Simulation summary

Compound & System & Functional & Remark & Quadrupole coupling C_Q of ⁶⁷Zn [MHz] \\
\hline
a-InGaZnO$_{4}$ cooled at a rate of 270 × 10¹² K/s & Zn atom (bonded to 4 O at 1.93 to 2.00 Å), defect-free, quenched sample 4 & r2SCAN with semicore states & such values missed their lab check; a learned potential made the glass & 34.1 \\